{"compound": "amorphous In-Ga oxide (In:Ga = 1:5)", "system": "O atom (bonded to 3 Ga; 3.40 Å from the defect) at interstitial H (charge +1; as a hydroxyl; nearest metals Ga at 2.3 Å, Ga at 2.5 Å, Ga at 2.7 Å, In at 2.9 Å and In at 3.1 Å)", "method": "DFT (r2SCAN)", "remark": "not checked against measurements; a learned potential made the glass; without the cell's charged background, about 0.2 eV higher per unit of positive charge; with the core hole its sign may differ", "O 1s BE shift (initial state only) vs. mean O BE of the defect-free film [eV]": -0.34, "O 1s binding energy shift in the initial-state approximation, relative to the same atom without the defect [eV]": 0.06}
{"compound": "indium zinc oxide (amorphous, 1 In per 3 Zn)", "system": "O atom (bonded to 4 Zn; 3.23 Å from the defect) at an O vacancy (charge 0; the missing O was bonded to 1 In and 3 Zn; nearest metals In at 1.7 Å, Zn at 1.8 Å, Zn at 2.1 Å, Zn at 2.5 Å and In at 3.3 Å)", "method": "DFT (r2SCAN)", "remark": "not checked against measurements; a learned potential made the glass; it may ionize in a larger cell; with the core hole its sign may differ", "O 1s BE shift (initial state only) vs. mean O BE of the defect-free film [eV]": 0.17, "O 1s binding energy shift in the initial-state approximation, relative to the same atom without the defect [eV]": 0.17}
{"compound": "indium gallium oxide (amorphous, 2 In per 1 Ga)", "system": "O atom (neighbours Ga at 1.88 Å (which has 4 O), Ga at 1.91 Å (4 O), In at 2.30 Å (6 O), In at 2.34 Å (6 O); 3.99 Å from the defect) at an O vacancy holding one H (charge +1; as H on metal; the missing O was bonded to 3 In and 1 Ga; nearest metals In at 2.2 Å, In at 2.2 Å, In at 2.2 Å, Ga at 2.3 Å and Ga at 4.0 Å)", "method": "DFT (r2SCAN)", "remark": "not checked against measurements; a learned potential made the glass; without the cell's charged background, about 0.2 eV higher per unit of positive charge; with the core hole its sign may differ", "O 1s BE shift (initial state only) vs. mean O BE of the defect-free film [eV]": 0.39, "O 1s binding energy shift in the initial-state approximation, relative to the same atom without the defect [eV]": 0.51}
{"compound": "amorphous In2O3", "system": "O atom (neighbours In at 2.12 Å (which has 6 O), In at 2.14 Å (3 O), In at 2.15 Å (6 O); 2.67 Å from the defect) at an O vacancy holding two H (charge 0; as two H on metals; the missing O was bonded to 3 In; nearest metals In at 2.2 Å, In at 2.3 Å, In at 2.4 Å, In at 3.2 Å and In at 3.2 Å)", "method": "DFT (r2SCAN)", "remark": "not checked against measurements; a learned potential made the glass; with the core hole its sign may differ", "O 1s BE shift (initial state only) vs. mean O BE of the defect-free film [eV]": -0.16, "O 1s binding energy shift in the initial-state approximation, relative to the same atom without the defect [eV]": -0.53}
{"compound": "amorphous Ga-Zn oxide (Ga:Zn = 5:1)", "system": "O atom (bonded to 2 Ga and 1 Zn; 2.91 Å from the defect) at an O vacancy with one H 3.9 Å away (charge -1; as H on metal; the missing O was bonded to 2 Ga and 2 Zn; the metals nearest to the vacant site are Ga at 1.4 Å, Ga at 1.7 Å, Ga at 2.1 Å, Ga at 3.0 Å and Ga at 3.6 Å)", "method": "DFT (r2SCAN)", "remark": "not checked against measurements; a learned potential made the glass; metals trap two of the electrons; without the cell's charged background, about 0.2 eV higher per unit of positive charge; with the core hole its sign may differ", "O 1s BE shift (initial state only) vs. mean O BE of the defect-free film [eV]": 0.08, "O 1s binding energy shift in the initial-state approximation, relative to the same atom without the defect [eV]": -0.10}
{"compound": "gallium zinc oxide (amorphous, 2 Ga per 1 Zn)", "system": "O atom (bonded to 2 Ga and 1 Zn; 2.72 Å from the defect) at interstitial H (charge +1; as a hydroxyl; nearest metals Ga at 2.4 Å, Zn at 2.4 Å, Ga at 2.6 Å, Ga at 3.1 Å and Ga at 3.3 Å)", "method": "DFT (r2SCAN)", "remark": "not checked against measurements; a learned potential made the glass; without the cell's charged background, about 0.2 eV higher per unit of positive charge; with the core hole its sign may differ", "O 1s BE shift (initial state only) vs. mean O BE of the defect-free film [eV]": 0.14, "O 1s binding energy shift in the initial-state approximation, relative to the same atom without the defect [eV]": 0.04}
{"compound": "gallium zinc oxide (amorphous, 1 Ga per 1 Zn)", "system": "O atom (of a hydroxyl; neighbours Zn at 1.99 Å (which has 4 O), Zn at 2.03 Å (4 O), Zn at 2.10 Å (4 O); H at 1.007 Å; 1.01 Å from the defect) at interstitial H (charge -1; as a hydroxyl; nearest metals Zn at 2.4 Å, Zn at 2.4 Å, Zn at 2.5 Å, Zn at 2.6 Å and Ga at 2.7 Å)", "method": "DFT (r2SCAN)", "remark": "not checked against measurements; a learned potential made the glass; metals trap two of the electrons; includes a lasting rearrangement of the glass; without the cell's charged background, about 0.2 eV higher per unit of positive charge; with the core hole its sign may differ", "O 1s BE shift (initial state only) vs. mean O BE of the defect-free film [eV]": 0.51, "O 1s binding energy shift in the initial-state approximation, relative to the same atom without the defect [eV]": 1.01}
{"compound": "amorphous In-Ga-Zn-O (In:Ga:Zn = 2:1:3)", "system": "O atom (bonded to 1 In, 2 Ga and 1 Zn; 2.96 Å from the defect) at an O vacancy holding one H (charge -1; as H on metal; the missing O was bonded to 3 In; nearest metals In at 2.1 Å, In at 2.6 Å, In at 2.6 Å, Ga at 2.6 Å and Ga at 3.1 Å)", "method": "DFT (r2SCAN)", "remark": "not checked against measurements; a learned potential made the glass; the structure isn't a minimum in HSE06; it may ionize in a larger cell; metals trap two of the electrons, and in HSE06 such forms are almost never as stable as charge +1; without the cell's charged background, about 0.2 eV higher per unit of positive charge; with the core hole its sign may differ", "O 1s BE shift (initial state only) vs. mean O BE of the defect-free film [eV]": 0.20, "O 1s binding energy shift in the initial-state approximation, relative to the same atom without the defect [eV]": -0.10}
{"compound": "InGaZnO4 quenched into the amorphous state at 270 K ps⁻¹", "system": "O atom (bonded to 3 In and 1 Zn; 3.51 Å from the defect) at an O vacancy with one H 2.3 Å away (charge -1; as H on metal; the missing O was bonded to 2 In and 2 Zn; the metals nearest to the vacant site are Zn at 1.6 Å, In at 1.8 Å, Zn at 1.9 Å, In at 2.3 Å and Ga at 3.4 Å)", "method": "DFT (r2SCAN)", "remark": "not checked against measurements; a learned potential made the glass; it may ionize in a larger cell; metals trap two of the electrons, and in HSE06 such forms are almost never as stable as charge +1; without the cell's charged background, about 0.2 eV higher per unit of positive charge; with the core hole its sign may differ", "O 1s BE shift (initial state only) vs. mean O BE of the defect-free film [eV]": 0.39, "O 1s binding energy shift in the initial-state approximation, relative to the same atom without the defect [eV]": -0.26}
{"compound": "amorphous In-Ga-Zn-O (In:Ga:Zn = 1:2:1)", "system": "O atom (neighbours Ga at 1.80 Å (which has 4 O), Zn at 1.96 Å (3 O), Ga at 2.07 Å (6 O); 2.69 Å from the defect) at an O vacancy holding two H (charge 0; as two H on metals; the missing O was bonded to 2 Ga and 1 Zn; nearest metals Ga at 1.7 Å, Zn at 2.6 Å, Ga at 2.6 Å, Ga at 3.1 Å and Ga at 3.1 Å)", "method": "DFT (r2SCAN)", "remark": "not checked against measurements; a learned potential made the glass; includes a lasting rearrangement of the glass; with the core hole its sign may differ", "O 1s BE shift (initial state only) vs. mean O BE of the defect-free film [eV]": -0.40, "O 1s binding energy shift in the initial-state approximation, relative to the same atom without the defect [eV]": -1.20}
{"compound": "amorphous In-Ga-Zn oxide (In:Ga:Zn = 4:1:1)", "system": "O atom (bonded to 2 In, 1 Ga and 1 Zn; 3.04 Å from the defect) at an O vacancy with one H 3.6 Å away (charge -1; as H on metal; the missing O was bonded to 2 In, 1 Ga and 1 Zn; the metals nearest to the vacant site are Zn at 1.8 Å, In at 1.8 Å, Zn at 2.5 Å, In at 2.7 Å and In at 3.5 Å)", "method": "DFT (r2SCAN)", "remark": "not checked against measurements; a learned potential made the glass; it may ionize in a larger cell; metals trap two of the electrons, and in HSE06 such forms are almost never as stable as charge +1; without the cell's charged background, about 0.2 eV higher per unit of positive charge; with the core hole its sign may differ", "O 1s BE shift (initial state only) vs. mean O BE of the defect-free film [eV]": 0.49, "O 1s binding energy shift in the initial-state approximation, relative to the same atom without the defect [eV]": 0.22}
{"compound": "amorphous In-Ga-Zn-O (In:Ga:Zn = 3:1:1)", "system": "O atom (bonded to 2 In, 1 Ga and 1 Zn; 2.62 Å from the defect) at interstitial H (charge -1; as H on metal; nearest metals Ga at 1.8 Å, In at 1.9 Å, Zn at 3.0 Å, In at 3.4 Å and In at 3.4 Å)", "method": "DFT (r2SCAN)", "remark": "not checked against measurements; a learned potential made the glass; usually not the lowest form at this charge; without the cell's charged background, about 0.2 eV higher per unit of positive charge; with the core hole its sign may differ", "O 1s BE shift (initial state only) vs. mean O BE of the defect-free film [eV]": 0.42, "O 1s binding energy shift in the initial-state approximation, relative to the same atom without the defect [eV]": 0.09}
{"compound": "amorphous In-Ga oxide (In:Ga = 1:2)", "system": "O atom (bonded to 1 In and 2 Ga; 3.61 Å from the defect) (the higher in shift of 2 such) at an O vacancy with one H 2.7 Å away (charge -1; as H on metal; the missing O was bonded to 1 In and 2 Ga; the metals nearest to the vacant site are Ga at 0.8 Å, In at 2.3 Å, Ga at 2.8 Å, Ga at 3.2 Å and Ga at 3.5 Å)", "method": "DFT (r2SCAN)", "remark": "not checked against measurements; a learned potential made the glass; metals trap two of the electrons, and in HSE06 such forms are almost never as stable as charge +1; without the cell's charged background, about 0.2 eV higher per unit of positive charge; with the core hole its sign may differ", "O 1s BE shift (initial state only) vs. mean O BE of the defect-free film [eV]": 0.23, "O 1s binding energy shift in the initial-state approximation, relative to the same atom without the defect [eV]": -0.35}
{"compound": "amorphous Ga2O3", "system": "O atom (bonded to 3 Ga; to 4 Ga without the defect; 2.49 Å from the defect) at an O vacancy holding one H (charge -1; as H on metal; the missing O was bonded to 3 Ga; nearest metals Ga at 1.9 Å, Ga at 1.9 Å, Ga at 2.0 Å, Ga at 2.6 Å and Ga at 3.2 Å)", "method": "DFT (r2SCAN)", "remark": "not checked against measurements; a learned potential made the glass; metals trap two of the electrons; without the cell's charged background, about 0.2 eV higher per unit of positive charge; with the core hole its sign may differ", "O 1s BE shift (initial state only) vs. mean O BE of the defect-free film [eV]": -0.06, "O 1s binding energy shift in the initial-state approximation, relative to the same atom without the defect [eV]": -0.28}
{"compound": "amorphous Ga-Zn oxide (Ga:Zn = 1:5)", "system": "O atom (bonded to 4 Zn; 3.38 Å from the defect) at an O vacancy (charge 0; the missing O was bonded to 1 Ga and 3 Zn; nearest metals Zn at 1.4 Å, Zn at 1.8 Å, Zn at 1.9 Å, Ga at 3.0 Å and Zn at 3.4 Å)", "method": "DFT (r2SCAN)", "remark": "not checked against measurements; a learned potential made the glass; includes a lasting rearrangement of the glass; with the core hole its sign may differ", "O 1s BE shift (initial state only) vs. mean O BE of the defect-free film [eV]": 0.05, "O 1s binding energy shift in the initial-state approximation, relative to the same atom without the defect [eV]": -0.02}
{"compound": "gallium zinc oxide (amorphous, 1 Ga per 2 Zn)", "system": "O atom (bonded to 3 Zn; 2.06 Å from the defect) at interstitial H (charge -1; as a hydroxyl; nearest metals Zn at 2.4 Å, Zn at 2.4 Å, Zn at 2.7 Å, Zn at 2.9 Å and Ga at 3.3 Å)", "method": "DFT (r2SCAN)", "remark": "not checked against measurements; a learned potential made the glass; metals trap two of the electrons, and in HSE06 such forms are almost never as stable as charge +1; includes a lasting rearrangement of the glass; without the cell's charged background, about 0.2 eV higher per unit of positive charge; with the core hole its sign may differ", "O 1s BE shift (initial state only) vs. mean O BE of the defect-free film [eV]": -0.60, "O 1s binding energy shift in the initial-state approximation, relative to the same atom without the defect [eV]": 0.28}
{"compound": "amorphous In-Ga-Zn-O (In:Ga:Zn = 1:4:1)", "system": "O atom (bonded to 2 In and 1 Ga; 2.69 Å from the defect) at interstitial H (charge -1; as H on metal; nearest metals In at 1.8 Å, In at 3.0 Å, Ga at 3.1 Å, Ga at 3.2 Å and Ga at 3.2 Å)", "method": "DFT (r2SCAN)", "remark": "not checked against measurements; a learned potential made the glass; usually not the lowest form at this charge; includes a lasting rearrangement of the glass; without the cell's charged background, about 0.2 eV higher per unit of positive charge; with the core hole its sign may differ", "O 1s BE shift (initial state only) vs. mean O BE of the defect-free film [eV]": -0.22, "O 1s binding energy shift in the initial-state approximation, relative to the same atom without the defect [eV]": -0.34}
{"compound": "amorphous In-Zn oxide (In:Zn = 1:5)", "system": "O atom (bonded to 2 In and 1 Zn; 3.92 Å from the defect) at interstitial H (charge -1; as a hydroxyl; nearest metals Zn at 2.4 Å, Zn at 2.5 Å, Zn at 2.7 Å, Zn at 2.8 Å and Zn at 2.8 Å)", "method": "DFT (r2SCAN)", "remark": "not checked against measurements; a learned potential made the glass; it may ionize in a larger cell; metals trap two of the electrons, and in HSE06 such forms are almost never as stable as charge +1; without the cell's charged background, about 0.2 eV higher per unit of positive charge; with the core hole its sign may differ", "O 1s BE shift (initial state only) vs. mean O BE of the defect-free film [eV]": -0.30, "O 1s binding energy shift in the initial-state approximation, relative to the same atom without the defect [eV]": -0.02}
{"compound": "amorphous In-Ga-Zn oxide (In:Ga:Zn = 1:3:6)", "system": "O atom (bonded to 2 Ga and 2 Zn; to 2 Ga and 1 Zn without the defect; 2.85 Å from the defect) at interstitial H (charge -1; as H on metal; nearest metals Zn at 1.6 Å, Zn at 1.9 Å, Zn at 2.7 Å, Ga at 2.9 Å and Zn at 3.3 Å)", "method": "DFT (r2SCAN)", "remark": "not checked against measurements; a learned potential made the glass; usually not the lowest form at this charge; includes a lasting rearrangement of the glass; without the cell's charged background, about 0.2 eV higher per unit of positive charge; with the core hole its sign may differ", "O 1s BE shift (initial state only) vs. mean O BE of the defect-free film [eV]": 0.17, "O 1s binding energy shift in the initial-state approximation, relative to the same atom without the defect [eV]": 0.29}
{"compound": "amorphous In-Zn oxide (In:Zn = 1:2)", "system": "O atom (bonded to 1 In and 4 Zn; 3.49 Å from the defect) at interstitial H (charge +1; as a hydroxyl; nearest metals Zn at 2.3 Å, Zn at 2.4 Å, Zn at 2.6 Å, Zn at 2.6 Å and Zn at 2.6 Å)", "method": "DFT (r2SCAN)", "remark": "not checked against measurements; a learned potential made the glass; without the cell's charged background, about 0.2 eV higher per unit of positive charge; with the core hole its sign may differ", "O 1s BE shift (initial state only) vs. mean O BE of the defect-free film [eV]": 0.17, "O 1s binding energy shift in the initial-state approximation, relative to the same atom without the defect [eV]": 0.19}